## OH-terminated amorphous SiO2 (4.1 OH nm⁻²), reaction O-H* + Hf(NMe2)4 → O-Hf(NMe2)3* + HNMe2 (Hf(NMe2)4 = tetrakis(dimethylamido)hafnium) at a full inhibitor layer of dichlorodimethylsilane (bound by SiMe2Cl2 + H* → SiC2H6Cl* + HCl; 2.8 per nm²), slab cell with a surface area of 1.45 nm²
rev-vdW-DF2//r2SCAN+rVV10 results
remark: not checked against measurements; one patch of a glass that a learned potential made; the slab has a lower form
reaction energy (from the separated reactants to the adsorbed products): -0.94 eV
reaction energy (from the separated reactants to the separated products): -0.72 eV

## the reaction cyclo[C(C(CH2)2)CH(O)CHC(CH2)CHCH]* → cyclo[C(C(CH2)2)CH(O)CHC(CH)CHCH]* + H* on Ru(0001)
rev-vdW-DF2 results
remark: not checked against measurements
reaction energy (each species adsorbed separately): 0.42 eV

## the reaction CH2CHCH2* → CH2CCH2* + H* on Ir(111)
rev-vdW-DF2 results
remark: not checked against measurements
reaction energy (each species adsorbed separately): -0.05 eV

## Al(CH3)3Br* → Al(CH3)2Br* + CH3* on the Al-terminated γ-TiAl (110) surface
optB88-vdW//rev-vdW-DF2 results
remark: this method puts whole depositions too far uphill
reaction energy (each species adsorbed separately): -0.38 eV

## a-Si:H with 10 at.% H (H12Si108 model), reaction Si-H + HF → Si-F + H2 of one molecule with one Si-H bond, at one 1.49 Å bond picked as typical, with the attacked Si bonded to 2 H and 2 Si, and the leaving H to 1 Si
r2SCAN+rVV10 results
remark: this method missed its lab check on reaction energies; a learned potential made the glass; some cells of the glass have a lower form
reaction energy (from the free gas and the empty glass, with the by-product removed to the gas, negative if favourable): -1.00 eV

## Si(100)(2×1)-Cl, one Cl atop each dimer atom, etch step (*Si)GeCl3 → *SiCl + GeCl2(g) (GeCl2 leaving; once the site has reacted with 2 Cl2; Ge in place of the reacting Si atom), A = 1.18 nm² per surface cell
HSE06-D3(BJ)//r2SCAN+rVV10 with a ωB97M-V cluster correction results
remark: not checked against measurements; includes the strain of a crowded layer
reaction energy (to the adsorbed products, before desorption): -0.94 eV

## Mo(110) with its terrace covered by 0.9 Cl per nm², etch step *MoO2Cl + *Cl → MoO2Cl2(g) (the Mo is an adatom, and takes Cl from the terrace), A = 1.12 nm² per surface cell
RPBE//r2SCAN+rVV10 results
remark: not checked against measurements
reaction energy (to the separated products): 3.35 eV
reaction energy (to the adsorbed products, before desorption): 0.73 eV
desorption energy of the gaseous product: 2.62 eV
reaction energy (to the adsorbed product in its lowest form found): 0.49 eV
desorption energy of the gaseous product (from its lowest adsorbed form found): 2.86 eV

## C2H5* dissociation to C2H4* + H* at the (110) surface of tungsten
r2SCAN+rVV10//rev-vdW-DF2 results
remark: not checked against measurements
reaction energy (each species adsorbed separately): -0.79 eV